formula & symmetry & case & functional & remark & result & measured \\
\hline
rhombohedral PtNi$_{3}$ & R$\bar{3}$m & (10$\bar{1}$0) slab, 6.0 Å film & BEEF-vdW & - & work function Φ 5.17 eV & - \\
Hf6NS & P-31c & neutral Kr interstitial, 32-atom cell, from the pure elements & r²SCAN & - & E$_{f}$ 6.56 eV & - \\
tetragonal CaPdPtGe$_{2}$ & I$\bar{4}$m2 & (100) slab, 6.4 Å film & optB88-vdW & - & density of states within about 0.2 eV of the Fermi energy 0.423 states/eV per atom & - \\
β-TaNO & P2$_{1}$/c & substitutional yttrium on the tantalum site, 1 in 8 & HSE06 & - & calculated widest band gap in the vicinity of the Fermi level 2.667 eV; calculated E$_{gap}$ (HOMO-LUMO) 2.667 eV & undoped TaNO (P21/c): band gap 2.5 eV \\
trigonal YLuN$_{2}$ & P$\bar{3}$m1 & - & GGA-PBEsol & - & G$_{VRH}$ 138.8 GPa; E$_{VRH}$ 330.1 GPa; second-order elastic constant C$_{11}$ 359.2 GPa; second-order elastic constant C$_{12}$ 83.30 GPa; second-order elastic constant C$_{13}$ 86.79 GPa & - \\
rhombohedral TaNb$_{4}$C$_{5}$ & R$\bar{3}$m & neutral carbon vacancy (site 2 of 3), 40-atom cell, from the pure elements & r²SCAN & - & E$_{f}$ 0.46 eV & - \\
monoclinic ZnAl$_{3}$ & C2/m & - & GGA-PBEsol & - & minimum distance between any two atoms 2.762 Å & - \\
Ni3Cu3Al2 & R3m & neutral Al vacancy (8-fold site), 32-atom cell, from the pure elements & GGA-PBEsol & - & E$_{f}$ 2.32 eV & - \\
A15 Nb3Pt & Pm-3n & W substituting for Pt, 1 in 8 & HSE06 & - & substitution energy E$_{sub}$ 1.03 eV & - \\
orthorhombic Ca$_{3}$Ir$_{2}$Zn$_{3}$ & Cmcm & (001) slab, 22.2 Å film & GGA-PBEsol & - & calculated energy gap 0.00 eV & - \\
Ni$_{4}$ZnO$_{5}$ & - & thin film exposing the (001) face, about 7 Å thick ({110} on the underlying cubic axes) & GGA-PBEsol & not the ground state & total magnetic moment per atom 0.52 Bohr magnetons per atom & - \\
KNa2NiO2 & I4/mmm & - & GGA-PBEsol & - & unit-cell edge length a 4.630 Å; cell parameter along the c axis 9.011 Å; density 3.022 g/cm³; average nearest-neighbor distance 2.123 Å; mean Na–neighbor distance (4 nearest neighbors) 2.370 Å & - \\